tetragonal BaHgGeSe$_{4}$ [I-4] was studied in PBE, where its magnetic moment equals 0.00 Bohr magnetons per atom.
monoclinic Zn$_{2}$CoMnO$_{4}$ [Pm] was studied in r2SCAN+U+rVV10 (remark: the magnetic order is undecided), where its magnetic moment equals 0.25 Bohr magnetons per atom.
Within r2SCAN, orthorhombic CsSrTaO$_{4}$ [P2$_{1}$2$_{1}$2$_{1}$] is found to have a magnetic moment of 0.00 Bohr magnetons per atom.
monoclinic Li$_{2}$MnSiO$_{4}$ [P2$_{1}$] was studied in r2SCAN+U, where its magnetic moment equals 0.00 Bohr magnetons per atom.
rhombohedral CaLuCuS$_{3}$ [R3m] was studied in HSEsol, where its magnetic moment equals 0.00 Bohr magnetons per atom.
Within r2SCANh, tetragonal Cs$_{2}$CuFeBr$_{6}$ [I4/mmm] is found to have a magnetic moment of 0.00 Bohr magnetons per atom.
Within r2SCAN, trigonal LiEu$_{2}$CuSb$_{2}$ [P-3m1] is found to have a magnetic moment of 2.33 Bohr magnetons per atom.
Within r2SCAN+U, VF2 [P-31m] (remark: the magnetic order is undecided) is found to have a magnetic moment of 0.33 Bohr magnetons per atom.
CdI2-type MnI$_{2}$ was studied in HSE06, where its magnetic moment equals 0.00 Bohr magnetons per atom.
Within HSE06, tetragonal Li$_{2}$GaBSe$_{4}$ [I-4] is found to have a magnetic moment of 0.00 Bohr magnetons per atom.
Within r2SCAN+U, LiMn2GeO6 [P-1] is found to have a magnetic moment of 0.00 Bohr magnetons per atom.
BaRh2Si2 [I4/mmm] was studied in PBE, where its magnetic moment equals 0.00 Bohr magnetons per atom.